Within r²SCAN, Pd at the Σ17 (530)[001] symmetric tilt boundary in bcc Mo (substituting for Mo 0.5 Å from the boundary plane, one solute atom per 0.87 nm²) (remark: this method missed its lab check) is found to have a solute segregation energy, referenced to a substitutional site in bulk Mo (negative values favour segregation) of -1.24 eV.